Simulation summary

[AM05] AgMo (P4/mmm, #123): atomic volume = 15.7 Å³ per atom
[PET-MAD-S 1.6 (machine-learned potential)] Nb₃TaP₄ (Pmm2, #25): lowest zone-centre optic mode frequency (negative when imaginary) = 69.77 cm^-1